Computed values

Within PET-OMat-S (machine-learned potential), MnCo2Pd (space group P4mm) is found to have a mean atomic volume of 12.8 A^3/atom.

Al3Pt2 (space group R-3m) was studied in DFT-PBE, where its mean atomic volume equals 15.8 A^3/atom.

LaAlRu (space group Imma) (+0.75% biaxial strain in the (001) plane) was studied in DFT-PBE, where its unit-cell edge length a equals 5.921 angstrom, its lattice parameter b equals 5.954 angstrom, its unit-cell parameter c equals 6.925 angstrom, its crystallographic density D_x equals 7.263 g cm⁻³, its average nearest-neighbor distance equals 2.745 angstrom and its minimum first-shell coordination distance d_min of La equals 2.791 angstrom.

AgIn4 (space group P-6m2) was studied in DFT-PBEsol (remark: doubtful), where its DOS within ~0.2 eV of E_F equals 0.341 states/eV per atom.